Q: What does r2SCAN+U give for SrCo3(PO4)3 (space group Imma, No. 74) (at 600 K)?
A: The frequency ω at which the normalized cumulative κ_L of 100 nm grains reaches 50% is 75 cm-1 and the frequency ω at which the normalized cumulative κ_L of 100 nm grains reaches 90% is 338 cm-1.

Q: What does r2SCAN + spin-orbit coupling give for NiAs-type MgTe (space group P6_3/mmc, No. 194) (remark: The undoped crystal's own electrons and holes change the coefficient by 10 μV/K or more up to 10¹⁸ per cm³ at 900 K, and the second set's often at heavier doping and lower temperature too. Those values hang on the gap, and on giving electrons and holes the same relaxation time. r2SCAN usually makes a gap too narrow. HSE06 gives these bands a gap of 1.24 eV)?
A: The intrinsic a-axis thermopower at 600 K is -638 μV/K, the intrinsic a-axis thermopower at 900 K is -399 μV/K, the thermoelectric power of the undoped crystal parallel to the c axis at 600 K is -325 μV/K and the thermoelectric power of the undoped crystal parallel to the c axis at 900 K is -308 μV/K.

Q: What does r2SCAN+U+rVV10 and HSE06 give for Fe3(SO4)2(OH)5·2H2O (space group P1, No. 1)?
A: The ion-clamped dielectric constant is 3.13, the ionic contribution to the dielectric constant is 5.27, the refraction index is 1.77, the double refraction is 0.103, the sub-gap reflectivity R is 0.077 and the electronic part of the polarisability (α_el) is 26.0 Å³ per formula unit.
In experiments on Fe6S4O21(H2O)9 (borgstroemite, R-3m), the refractive index is 1.816 (at 589 nm, single tabulated value).

Q: What does HSE06 + spin-orbit coupling give for BiZnO3 (space group R3, No. 146)?
A: The intrinsic a-axis conductivity per unit relaxation time (σ_a/τ) at T = 900 K is 0.0012 ×10¹⁸ per Ω m s and the undoped electrical conductivity over relaxation time along the c axis at 900 K is 0.0019 ×10¹⁸ per Ω m s.

Q: What does r²SCAN give for Sr2ZnReO6 (space group I4/m, No. 87) (at 300 K)?
A: The κ_ph ∥ a is 1.9 W m⁻¹ K⁻¹, the lattice contribution to the b-axis thermal conductivity is 1.9 W m⁻¹ K⁻¹ and the lattice thermal conductivity along the c axis is 2.1 W m⁻¹ K⁻¹.

Q: What does r2SCAN + spin-orbit coupling give for electrons in Ag2As3 (space group C2/m, No. 12) (remark: The undoped crystal's own electrons and holes change the coefficient by 10 μV/K or more up to 10¹⁹ per cm³ at 600 K and up to 10¹⁹ at 900 K, and the second set's often at heavier doping and lower temperature too. Those values hang on the gap, and on giving electrons and holes the same relaxation time. r2SCAN usually makes a gap too narrow. HSE06 gives these bands a gap of 0.75 eV)?
A: The maximum S²σ/τ at 300 K is 9.8 ×10¹⁰ W/(m K² s), the maximum S²σ/τ at 600 K is 31 ×10¹⁰ W/(m K² s) and the maximum S²σ/τ at 900 K is 52 ×10¹⁰ W/(m K² s).

Task: estimate the r²SCAN result for NaNdS2 (space group R-3m, No. 166) (at 300 K).
Answer: cubic force at classical thermal amplitudes (% of harmonic) 21, 4ph percentage of the scattering rate of heat-carrying modes 11 and percent of lattice heat conduction due to interband phonon tunneling 3

Q: What does r²SCAN give for Mg2SiO4 (space group Cmc21)?
A: The maximum phonon frequency is 931 cm-1, the maximum longitudinal phonon frequency at the Gamma point is 931 cm-1, the DOS-weighted average phonon frequency ω_av is 460 cm-1, the Debye temperature from the mean phonon frequency is 882 K, the widest phononic band gap is 0 cm-1 and the zero-point vibrational energy (ZPVE) is 85.5 meV atom⁻¹.
In experiments on Mg2SiO4 (forsterite, Pnma), the Debye temperature is 768 K (calorimetric, low-temperature limit).

Task: estimate the r2SCAN+rVV10 and r2SCAN result for ZnInGaSe3S (space group P1, No. 1) (remark: signs depend on the cell's orientation).
Answer: piezoelectric constant e31 0.04 C/m², piezoelectric constant e32 -0.07 C/m², piezoelectric constant e33 -0.01 C/m², piezoelectric constant e34 0.02 C/m², piezoelectric constant e35 0.01 C/m² and piezoelectric constant e36 0.23 C/m²

Task: estimate the r²SCAN result for Ag6TeO6 (space group R-3, No. 148) (remark: without LO-TO splitting).
Answer: highest Γ-point phonon frequency 633 cm-1

Q: What does r²SCAN give for Ca2MgRuO6 (space group P2_1/c, No. 14)?
A: The formation enthalpy is -2.37 eV/atom.

Q: What does r²SCAN give for CaBiGaB2O7 (space group Cmm2, No. 35) (remark: signs depend on the cell's orientation)?
A: The EO coefficient r51 is -5.64 pm/V, the EO coefficient r13 is -2.68 pm/V, the EO coefficient r42 is 0.89 pm/V, the EO coefficient r23 is 0.64 pm/V and the EO coefficient r33 is -0.20 pm/V.

Task: estimate the r²SCAN result for Li2Si3O7 (space group Pbcm, No. 57) (at 300 K).
Answer: cubic force at classical thermal amplitudes (% of harmonic) 14, 4ph percentage of the scattering rate of heat-carrying modes 22 and percent of lattice heat conduction due to interband phonon tunneling 18

Task: estimate the r2SCAN+rVV10 result for GeAsSe (space group C2/m, No. 12) (at 300 K).
Answer: frequency ω at which the normalized cumulative κ_L of 100 nm grains reaches 50% 62 cm-1 and frequency ω at which the normalized cumulative κ_L of 100 nm grains reaches 90% 117 cm-1

Task: estimate the r2SCAN + spin-orbit coupling result for holes in CdSc2S4 (space group Fd-3m, No. 227).
Answer: 600 K Seebeck coefficient when doped to 1e+18 carriers per cubic centimeter 673 μV/K, 600 K Seebeck coefficient when doped to 1e+19 carriers per cubic centimeter 476 μV/K, 600 K Seebeck coefficient when doped to 1e+20 carriers per cubic centimeter 283 μV/K and 600 K Seebeck coefficient when doped to 1e+21 carriers per cubic centimeter 116 μV/K

Task: estimate the r²SCAN result for Ca3(BO3)2 (space group R-3c).
Answer: rms thermal displacement of Ca atoms parallel to c at 298 K 0.103 Å, r.m.s. amplitude of thermal vibration of Ca transverse to the c-axis at T = 298 K 0.079 Å, rms thermal displacement of B atoms parallel to c at 298 K 0.092 Å, r.m.s. amplitude of thermal vibration of B transverse to the c-axis at T = 298 K 0.079 Å, rms thermal displacement of O atoms parallel to c at 298 K 0.125 Å and r.m.s. amplitude of thermal vibration of O transverse to the c-axis at T = 298 K 0.084 Å

Task: estimate the r²SCAN result for BeGeAsP (space group I212121).
Answer: hole Fröhlich coupling constant 0.104, polaronic binding energy of a hole 4.5 meV and ⟨ħω_LO⟩ 43 meV

Task: estimate the r²SCAN result for SrZnV2O7 (space group P2_1/c, No. 14).
Answer: static k value 10.1

Task: estimate the r²SCAN result for NH4NaSO4·2H2O (space group P2_12_12_1, No. 19).
Answer: powder d_eff 0.12 pm/V, largest nonlinear optical coefficient d with fundamental and second harmonic polarised in the same direction 0.16 pm/V and Miller δ 0.077 pm/V

Task: estimate the r2SCAN+U result for Ti2V4O9 (space group P-3c1) (at 600 K).
Answer: κ_ph ∥ a 7.1 W m⁻¹ K⁻¹, lattice contribution to the b-axis thermal conductivity 7.1 W m⁻¹ K⁻¹ and lattice thermal conductivity along the c axis 6.5 W m⁻¹ K⁻¹

Q: What does r²SCAN give for Y2Co3Al9 (space group Cmcm, No. 63)?
A: The pressure coefficient of the highest-frequency mode is 4.6 cm-1/GPa, the mode Grüneisen parameter γ(ω_max) is 1.35, the smallest Gruneisen parameter of phonon modes at 50 cm-1 and above is 1.0 and the bulk modulus is 119 GPa.

Q: What does r2SCAN + spin-orbit coupling give for holes in CsIO3 (space group R3m, No. 160)?
A: The 600 K Seebeck coefficient when doped to 1e+18 carriers per cubic centimeter is 618 μV/K, the 600 K Seebeck coefficient when doped to 1e+19 carriers per cubic centimeter is 421 μV/K, the 600 K Seebeck coefficient when doped to 1e+20 carriers per cubic centimeter is 231 μV/K and the 600 K Seebeck coefficient when doped to 1e+21 carriers per cubic centimeter is 90 μV/K.

Task: estimate the r²SCAN result for ScGe (space group Cmcm).
Answer: transition temperature T_c calculated with μ* set to 0.10 0.00 K and transition temperature T_c calculated with μ* set to 0.16 0.00 K

Q: What does HSE06 + spin-orbit coupling give for holes in titanite-type CaAlTaO5?
A: The maximum S²σ/τ at 300 K is 12 ×10¹⁰ W/(m K² s), the maximum S²σ/τ at 600 K is 22 ×10¹⁰ W/(m K² s) and the maximum S²σ/τ at 900 K is 28 ×10¹⁰ W/(m K² s).

Task: estimate the r²SCAN result for Sr3Ca2Al9 (space group R-3m, No. 166).
Answer: temperature coefficient of resistivity at 300 K 0.38 % per K, resistivity ρ at T = 77 K 4.2 μΩ-cm, ρ_wire (8 nm, 300 K, best of three axes) 41 μΩ-cm, current-weighted MFP at 300 K 7.2 nm, Drude momentum relaxation time at 300 K 13 fs and Wiedemann–Franz electronic thermal conductivity at 300 K 21 W m⁻¹ K⁻¹

Q: What does r²SCAN give for AuScAs2O7 (space group C2, No. 5) (remark: has imaginary modes)?
A: The lowest phonon frequency ω_min (imaginary shown as negative) is -26 cm-1, the maximum phonon frequency is 964 cm-1 and the maximum longitudinal phonon frequency at the Gamma point is 959 cm-1.

Q: What does r²SCAN give for NaBa4B3N6 (space group Im-3m)?
A: The electron polaron coupling constant α is 2.26, the polaronic binding energy of a conduction electron is 102 meV, the effective mass of the electron polaron is 0.72 m₀, the hole Fröhlich coupling constant is 3.59, the polaronic binding energy of a hole is 165 meV and the effective mass of the hole polaron is 2.5 m₀.

Task: estimate the r²SCAN result for NaLi2LaP2 (space group P-3m1, No. 164) (at 300 K).
Answer: cubic force at classical thermal amplitudes (% of harmonic) 17, 4ph percentage of the scattering rate of heat-carrying modes 7 and percent of lattice heat conduction due to interband phonon tunneling 5

Task: estimate the r²SCAN result for In2AlN3 (space group Cmc2_1, No. 36).
Answer: ion-clamped dielectric constant 6.09, ionic contribution to the dielectric constant 4.95, refraction index 2.47, double refraction 0.021, sub-gap reflectivity R 0.179 and electronic part of the polarisability (α_el) 12.3 Å³ per formula unit

Q: What does r2SCAN+U and HSE06 give for BaCuFeF7 (space group Cc, No. 9)?
A: The static k value is 10.7.

Task: estimate the HSE06 + spin-orbit coupling result for YAgOTe (space group P4/nmm, No. 129).
Answer: σ/τ at zero doping and T = 900 K 4.6e-05 ×10¹⁸ per Ω m s

Task: estimate the r2SCAN + spin-orbit coupling result for SrSe2 (space group I4/mcm, No. 140) (remark: The undoped crystal's own electrons and holes change the coefficient by 10 μV/K or more up to 10¹⁸ per cm³ at 900 K, and the second set's often at heavier doping and lower temperature too. Those values hang on the gap, and on giving electrons and holes the same relaxation time. r2SCAN usually makes a gap too narrow. HSE06 gives these bands a gap of 1.47 eV).
Answer: intrinsic a-axis conductivity per unit relaxation time (σ_a/τ) at T = 600 K 0.0013 ×10¹⁸ per Ω m s, intrinsic a-axis conductivity per unit relaxation time (σ_a/τ) at T = 900 K 0.054 ×10¹⁸ per Ω m s, undoped electrical conductivity over relaxation time along the c axis at 600 K 0.00020 ×10¹⁸ per Ω m s and undoped electrical conductivity over relaxation time along the c axis at 900 K 0.0073 ×10¹⁸ per Ω m s